DFT results

Crystal  System  Functional  Remark  E_ads of the reactant (negative if bound) [eV]  Overall reaction energy (isolated reactants to isolated products) [eV]  ΔE (separated reactants → adsorbed products) [eV]  Desorption energy E_des of the volatile product [eV]
silicon (100) surface in the 2×1 reconstruction with one fluorine atom at each end of every dimer  etch step (*Si)2(*SiF)Si• + XeF2(g) → (*Si)2(*SiF)SiF + XeF(g) (the dangling bond taking F from XeF2), simulation box with 1.18 nm² in-plane area  RPBE//r²SCAN+rVV10  not checked against measurements  0.04  -2.88  -2.79  -0.09